Simulation summary

ZnBeS2 (Pmc21) / r2SCAN / elastic constant (C11) 150 GPa / elastic constant (C12) 57.6 GPa / elastic constant (C13) 41.1 GPa / elastic constant (C22) 159 GPa / elastic constant (C23) 45.2 GPa / elastic constant (C33) 187 GPa
Ge1 Nb2 O6 (R3) / r2SCAN / elastic constant (C11) 162 GPa / elastic constant (C12) 71.7 GPa / elastic constant (C13) 7.6 GPa / elastic constant (C33) 115 GPa / elastic constant (C44) 38.6 GPa / elastic constant (C14) 2.2 GPa
Ba2 Mg1 S5 Zr1 (Cmc21) / r2SCAN+rVV10 and r2SCAN / elastic constant (C44) 27.3 GPa / elastic constant (C55) 31.1 GPa / elastic constant (C66) 32.9 GPa
monoclinic copper germanium sulphide (Cc) / r2SCAN / elastic constant (C44) 30.6 GPa / elastic constant (C55) 31.4 GPa / elastic constant (C66) 42.4 GPa / elastic constant (C15) 13.4 GPa / elastic constant (C25) -13.4 GPa / elastic constant (C35) 0.8 GPa
Hg1 Mg1 S2 (Cm) / r2SCAN / elastic constant (C11) 92.8 GPa / elastic constant (C12) 40.0 GPa / elastic constant (C13) 44.1 GPa / elastic constant (C22) 89.2 GPa / elastic constant (C23) 49.5 GPa / elastic constant (C33) 79.3 GPa
As3 Ga1 O9 (Cc) / r2SCAN / elastic constant (C46) 0.5 GPa
Na2BaPbO4 (I-42m) / r2SCAN / elastic constant (C11) 137 GPa / elastic constant (C12) 44.0 GPa / elastic constant (C13) 41.5 GPa / elastic constant (C33) 59.5 GPa / elastic constant (C44) 19.4 GPa / elastic constant (C66) 0.5 GPa
Cd1 Cu2 S2 Se2 Si1 (C2) / r2SCAN / elastic constant (C44) 39.6 GPa / elastic constant (C55) 24.7 GPa / elastic constant (C66) 39.8 GPa / elastic constant (C15) -12.6 GPa / elastic constant (C25) -1.2 GPa / elastic constant (C35) 6.8 GPa
Ca1 Mn2 O6 Sn1 (R3) / r2SCAN+U and HSE06 / elastic constant (C11) 287 GPa / elastic constant (C12) 138 GPa / elastic constant (C13) 88.3 GPa / elastic constant (C33) 184 GPa / elastic constant (C44) 61.0 GPa / elastic constant (C14) 7.9 GPa
O6 Pt1 Sr1 Te1 (P312) / r2SCAN / elastic constant (C11) 228 GPa / elastic constant (C12) 119 GPa / elastic constant (C13) 63.4 GPa / elastic constant (C33) 114 GPa / elastic constant (C44) 44.4 GPa / elastic constant (C15) -13.2 GPa
InSbSe (Cm) / r2SCAN+rVV10 and r2SCAN / elastic constant (C11) 68.1 GPa / elastic constant (C12) 21.5 GPa / elastic constant (C13) 19.6 GPa / elastic constant (C22) 88.0 GPa / elastic constant (C23) 24.9 GPa / elastic constant (C33) 36.4 GPa
Bi7 F11 O5 (C2) / r2SCAN / elastic constant (C44) 24.8 GPa / elastic constant (C55) 37.1 GPa / elastic constant (C66) 24.1 GPa / elastic constant (C15) 6.9 GPa / elastic constant (C25) -0.8 GPa / elastic constant (C35) 0.4 GPa
Ag2HgSiSe2S2 (Fmm2) / r2SCAN / elastic constant (C44) 14.6 GPa / elastic constant (C55) 21.3 GPa / elastic constant (C66) 9.8 GPa
Ba1 Fe2 Se3 (Pm) / r2SCAN+rVV10 and PBEsol+U / elastic constant (C44) 22.5 GPa / elastic constant (C55) 9.6 GPa / elastic constant (C66) 21.5 GPa / elastic constant (C15) 2.9 GPa / elastic constant (C25) 1.0 GPa / elastic constant (C35) -2.3 GPa
Ag2 S4 Si1 Zn1 (Pc) / r2SCAN / elastic constant (C46) -0.7 GPa
S1 Te1 Zn2 (Cm) / r2SCAN / elastic constant (C46) 8.4 GPa
Sr3Cr2HfO9 (C2) / r2SCAN+U and HSE06 / elastic constant (C11) 332 GPa / elastic constant (C12) 104 GPa / elastic constant (C13) 109 GPa / elastic constant (C22) 318 GPa / elastic constant (C23) 105 GPa / elastic constant (C33) 316 GPa
Cd1 O2 Zn1 (Pmn21) / r2SCAN / elastic constant (C44) 46.0 GPa / elastic constant (C55) 40.6 GPa / elastic constant (C66) 13.1 GPa
As1 Bi1 Ca4 O1 (I4mm) / r2SCAN / elastic constant (C11) 111 GPa / elastic constant (C12) 28.4 GPa / elastic constant (C13) 25.0 GPa / elastic constant (C33) 87.0 GPa / elastic constant (C44) 34.3 GPa / elastic constant (C66) 43.1 GPa
Nb1 O4 Ti1 (I41md) / PBEsol+U / elastic constant (C11) 440 GPa / elastic constant (C12) 31.1 GPa / elastic constant (C13) 147 GPa / elastic constant (C33) 337 GPa / elastic constant (C44) 85.5 GPa / elastic constant (C66) 37.0 GPa
As1 B1 F1 H4 N1 O4 (Cc) / r2SCAN+rVV10 and r2SCAN / elastic constant (C46) -1.0 GPa
F10 Na1 Sb3 (P63) / r2SCAN / elastic constant (C11) 55.7 GPa / elastic constant (C12) 26.6 GPa / elastic constant (C13) 9.0 GPa / elastic constant (C33) 24.4 GPa / elastic constant (C44) 8.9 GPa
HgSnS (P3m1) / r2SCAN+rVV10 and r2SCAN / elastic constant (C11) 43.9 GPa / elastic constant (C12) 15.2 GPa / elastic constant (C13) 15.9 GPa / elastic constant (C33) 19.5 GPa / elastic constant (C44) 2.9 GPa / elastic constant (C14) -3.6 GPa
As1 Se2 (C2) / r2SCAN+rVV10 and r2SCAN / elastic constant (C46) -3.7 GPa
indium sesquitelluride (In2Te3) (Imm2) / r2SCAN+rVV10 and r2SCAN / elastic constant (C11) 55.7 GPa / elastic constant (C12) 7.1 GPa / elastic constant (C13) 17.3 GPa / elastic constant (C22) 50.3 GPa / elastic constant (C23) 18.5 GPa / elastic constant (C33) 33.9 GPa
As3 P1 Si2 Zn2 (C2) / r2SCAN / elastic constant (C44) 64.2 GPa / elastic constant (C55) 45.3 GPa / elastic constant (C66) 67.0 GPa / elastic constant (C15) -16.2 GPa / elastic constant (C25) 2.1 GPa / elastic constant (C35) 14.5 GPa
Se2 Sr1 Te1 (Pmn21) / r2SCAN+rVV10 and r2SCAN / elastic constant (C44) 9.2 GPa / elastic constant (C55) 26.0 GPa / elastic constant (C66) 12.0 GPa
strontium orthogermanate (Sr2GeO4) (Pna21) / r2SCAN / elastic constant (C11) 165 GPa / elastic constant (C12) 43.2 GPa / elastic constant (C13) 48.1 GPa / elastic constant (C22) 140 GPa / elastic constant (C23) 61.2 GPa / elastic constant (C33) 153 GPa
In3AlSb4 (P-43m) / r2SCAN+rVV10 and r2SCAN / elastic constant (C11) 70.5 GPa / elastic constant (C12) 37.9 GPa / elastic constant (C44) 32.0 GPa
Ag2 Al1 Ga1 Se4 (I-4) / r2SCAN+rVV10 and r2SCAN / elastic constant (C16) 0.3 GPa
Bi1 Co1 Ti1 (F-43m) / r2SCAN / elastic constant (C11) 249 GPa / elastic constant (C12) 79.3 GPa / elastic constant (C44) 50.4 GPa
Ag1 Ba1 F6 Zn1 (C2) / r2SCAN and HSE06 / elastic constant (C11) 78.6 GPa / elastic constant (C12) 47.4 GPa / elastic constant (C13) 45.8 GPa / elastic constant (C22) 88.7 GPa / elastic constant (C23) 45.8 GPa / elastic constant (C33) 63.2 GPa